| Formula | Space group | Functional | Result |
|---|---|---|---|
| TiCrMn | #38 | r2SCAN meta-GGA | ρλ along the worst axis 34.1 ×10⁻¹⁶ Ω m² |
| Bi$_3$S$_4$Cl | #12 | r2SCAN+rVV10 shifted to the HSE06 gap | refractive index at 589 nm for light polarized at 31° to a 4.06; 589 nm refractive index for polarization 54° off the c-axis 4.12; index of refraction for b-polarized light (589 nm) 4.74 |